First-principles data

Formula; Space group; Theory; Remark; Result
trigonal Li7Mn4Te8; #156; r2SCAN; the magnetic order is undecided; "highest magnetic moment on any atom 4.50 μB; magnetization 0.48 T; modulus of the electron spin polarization P(EF) 100 %; magnetic energy difference ΔE = E_other − EFM (lowest-energy other order) 2 meV per magnetic atom"
monoclinic LiNi2O(PO4); #9; r²SCAN+U; -; "highest magnetic moment on any atom 1.70 μB; magnetization 0.00 T; magnetic energy difference ΔE = E_other − EFM (lowest-energy other order) -8 meV per magnetic atom"
Zn3AlCrN4; P1; r2SCAN; the magnetic order is undecided; "highest magnetic moment on any atom 1.69 μB; magnetization 0.12 T; modulus of the electron spin polarization P(EF) 49 %"
orthorhombic MnFeB; #46; r2SCAN; -; "highest magnetic moment on any atom 2.57 μB; magnetization 1.99 T; modulus of the electron spin polarization P(EF) 6 %; magnetic energy difference ΔE = E_other − EFM (lowest-energy other order) 86 meV per magnetic atom"
monoclinic LaNbF7; #4; r²SCAN+rVV10; the magnetic order is undecided; "highest magnetic moment on any atom 0.46 μB; magnetization 0.00 T; magnetic energy difference ΔE = E_other − EFM (lowest-energy other order) -1 meV per magnetic atom"
Ti2SeS2; P21; r²SCAN+rVV10; the magnetic order is undecided; "highest magnetic moment on any atom 0.32 μB; magnetization 0.00 T; modulus of the electron spin polarization P(EF) 0.00 %; magnetic energy difference ΔE = E_other − EFM (lowest-energy other order) -2 meV per magnetic atom"
Ga2Mo4O9; P-3c1; r²SCAN+U; -; "highest magnetic moment on any atom 1.69 μB; magnetic energy difference ΔE = E_other − EFM (lowest-energy other order) -428 meV per magnetic atom"
rhombohedral Dy2Mn3Si; #166; r2SCAN; 4f moments left out; "highest magnetic moment on any atom 3.70 μB; magnetization 0.00 T; modulus of the electron spin polarization P(EF) 0.00 %; magnetic energy difference ΔE = E_other − EFM (lowest-energy other order) -109 meV per magnetic atom"
triclinic SbCNS3F6; #2; r²SCAN+rVV10; the magnetic order is undecided; "highest magnetic moment on any atom 0.20 μB; magnetization 0.06 T"
monoclinic CuMnF4; #14; r2SCAN; -; "highest magnetic moment on any atom 4.08 μB; magnetization 0.64 T; magnetic energy difference ΔE = E_other − EFM (lowest-energy other order) 6 meV per magnetic atom"
trigonal Cu2Co3O5; #164; r²SCAN+U; -; "highest magnetic moment on any atom 2.32 μB; magnetization 0.00 T; magnetic energy difference ΔE = E_other − EFM (lowest-energy other order) -123 meV per magnetic atom"
6H-BaTiHO2; -; r2SCAN; -; "highest magnetic moment on any atom 0.57 μB; magnetization 0.00 T; modulus of the electron spin polarization P(EF) 0.00 %; magnetic energy difference ΔE = E_other − EFM (lowest-energy other order) -10 meV per magnetic atom"